Formula  Symmetry  Case  measured  Method  Calculated band gap [eV]
orthorhombic Cu2HgGeS4  Fmm2  -  Cu2HgGeS4 (high-temperature orthorhombic, Pmn21): band gap 1.6 eV  HSE06 hybrid DFT  1.1
trigonal TiReSTe3  P3m1  -  -  HSE06 hybrid DFT  0.0
CaMgPb2P4  Ama2  -  -  HSE06 hybrid DFT  0.0
rhombohedral Na3Ag3Bi2  R-3m  -  -  GW (G0W0 from r2SCAN)  0.5
4H-silicon carbide  -  shear strain of +1.5% between the [1-100] and [11-20] directions  unstrained SiC (4H, P63mc): band gap 3.23 eV (indirect)  BLYP  2.4
hexagonal LuCo3CuC  P6/mmm  -0.8% [0001] uniaxial strain  -  TASK  0.0
cubic Pt7Ir  Fm-3m  -  -  DFT (PBEsol)  0.0
monoclinic CaGa2SiO6  Cc  -  -  HSE06 hybrid DFT  5.3